| Compound | Symmetry | System | Functional | Remark | Result | experimental value |
|---|---|---|---|---|---|---|
| KLi2Cu3P2 | R-3m | - | PBEsol | - | elastic tensor component C44 39.23 GPa; VRH Poisson's ratio 0.254; longitudinal wave speed cL in a polycrystal 4.513 km s⁻¹; transverse elastic wave velocity in the polycrystal 2.592 km s⁻¹; Debye temperature ΘD from the average sound velocity 333.4 K | - |
| GeSi6C | P3m1 | +1% biaxial strain in the (0001) plane | r²SCAN | - | D(E) averaged from about 0.2 eV below to about 0.2 eV above EF 0.058 states/eV per atom; energy relative to the unstrained structure 2.526 meV per atom; direction-averaged in-plane stress σip (positive for tension) 2.235 GPa | - |
| trigonal Rh9Ta2Zr | P-3m1, #164 | +1% strain applied along the [11-20] axis | PBEsol | - | D(E) averaged from about 0.4 eV below to about 0.4 eV above EF 0.691 states/eV per atom; energy relative to the unstrained structure 1.849 meV per atom; uniaxial stress (tension positive) 3.990 GPa | - |
| AuCu3 | P63/mmc | - | LDA | - | calculated band gap Eg 0.00 eV | AuCu3 (phase not stated): band gap 0 eV (metallic, no gap) |
| Sc2S2Se | Immm | -1% uniaxial strain along [001] | LDA | - | calculated direct band gap 1.381 eV | - |
| rhombohedral TiSeHI | R3m, #160 | - | LDA | without LO-TO splitting | maximum zone-center phonon frequency (no LO-TO splitting) 998 cm^-1 | - |
| hexagonal PtLaAs | P-6m2, #187 | - | r²SCAN | - | average volume per atom 22.6 Å3/atom | - |
| VW | Fd-3m | +1.5% biaxial strain in the (111) plane, other dimensions held | r²SCAN | - | calculated band gap Eg 0.00 eV | - |
| hexagonal Hf3CN2 | P-62m, #189 | cell parameters taken from Nb3CN2 | r²SCAN+D3(BJ)-ATM | - | D(E) averaged from about 0.2 eV below to about 0.2 eV above EF 0.583 states/eV per atom | - |
| tetragonal Ni2Co2GeSi | P4mm, #99 | - | r²SCAN | - | total magnetic moment per atom 0.29 μ_B/atom | - |
| trigonal PtSn2S3Se3 | P3m1, #156 | +2.4% strain applied along the [0001] axis | HSE06+D3(BJ) | - | calculated band gap Eg 0.88 eV | - |
| tetragonal ZrGa2ZnN4 | I-4, #82 | - | GW (G0W0@HSE06) | - | calculated band gap Eg 3.94 eV | - |